Computed values

(100) Sc$_6$RuCo surface (I4/mmm), 11.1 Å thick layer / PBEsol / net moment 0.2 μB/atom
BaIrPtO$_6$ (P312) / PBEsol / net moment 0.2 μB/atom
GdCuOSe (P4/nmm), (100) surface, 3.9 Å film / HSE06 / net moment 1.8 μB/atom
Mn3Sn, (10-10) film, about 9 Å thick, with Pt for the outermost Sn / PBEsol (remark: doubtful) / net moment 1.0 μB/atom
LiEuO$_2$ (Pnma) / PBEsol / net moment 1.5 μB/atom
Mg4MnSTe4 (I-4), (100) surface, 19.7 Å film / HSE06 / net moment 0.5 μB/atom
VAl$_5$, (10-10) film, t$_{film}$ ≈ 13 Å, surface ∥ parent {11-20}_hex, Tl replacing the outermost Al / r2SCAN (remark: doubtful) / net moment 0.2 μB/atom
(100) VWMoGe$_6$ surface (Fmm2), 9.3 Å thick layer / WC / net moment 0.1 μB/atom
(110) MnFe$_3$Ni surface (I4mm), 5.9 Å thick layer / HSE06 / net moment 2.7 μB/atom
(11-20) IrCo$_3$ surface (P-6m2), 6.4 Å thick layer / r2SCAN / net moment 1.6 μB/atom
(100) RuFeSi surface (Cmcm), 7.6 Å thick layer / HSE06 / net moment 1.2 μB/atom
(11-20) Co$_3$NiCu$_2$ surface (P-6m2), 4.9 Å thick layer / r2SCAN / net moment 1.0 μB/atom
(100) RuCoNi surface (C2/m), 20.9 Å thick layer / r²SCAN+rVV10 / net moment 1.0 μB/atom
NiCu3, (001) film, about 13 Å thick ({10-10} on the underlying hexagonal axes), with Fe for the outermost Cu / HSE06 / net moment 0.6 μB/atom
Pt4Ni4Ga (I4/mmm), (110) surface, 11.1 Å film / LDA / net moment 0.2 μB/atom
NbMoHf$_2$O$_8$ (C222) / r2SCAN / net moment 0.2 μB/atom
PtNi$_2$, (001) film, ≈11-Å-thick layer / HSE12s (remark: doubtful: the cells may be in different spin or electronic states, so their differences needn't come from the stated change) / net moment 0.9 μB/atom
Mn2YPN (Cmcm, #63) / SOGGA / net moment 0.7 μB/atom
FeRu$_2$Ir$_8$ (Cm) / r2SCAN (remark: not the ground state) / net moment 0.3 μB/atom
MnNiS4 (C2/m), sheet, 2 layers / HSE06 / net moment 0.5 μB/atom
(311) L12 FePd$_3$ surface (Pm-3m), 6.9 Å thick layer / AM05 / net moment 1.1 μB/atom
(10-10) PrAgPb surface (P6$_3$mc), 8.4 Å thick layer / PBEsol (remark: not the ground state) / net moment 0.8 μB/atom
MgMnTeSe (Pmm2) / r2SCAN / net moment 1.2 μB/atom
Al2 Ge2 Nd1 (11-20) (P-3m1, #164), 6.3 Å film / PBEsol / net moment 0.7 μB/atom
WCo8 (I4/mmm) / HSE06 / net moment 1.4 μB/atom
(001) Ta$_6$Mo$_5$Co surface (Immm), 6.7 Å thick layer / r2SCAN / net moment 0.1 μB/atom
(100) double perovskite strontium iron rhenium oxide surface (I4/m), 5.5 Å thick layer / r²SCAN+rVV10 / net moment 0.5 μB/atom
K3NiO2 (P42/mnm), (100) surface, 6.0 Å film / PBEsol / net moment 0.2 μB/atom
Mn$_4$Ir$_2$Co$_4$CuAuAl$_4$ (I-42m) / PBEsol / net moment 1.1 μB/atom
La$_3$CoGa$_3$Ge$_2$ (P-62m) / HSE06 / net moment 0.1 μB/atom
triiron boride (Pnma) / HSE06 / net moment 1.9 μB/atom
(010) MnBiSe$_2$Br surface (Pnma), 8.0 Å thick layer / r2SCAN (remark: not the ground state) / net moment 1.0 μB/atom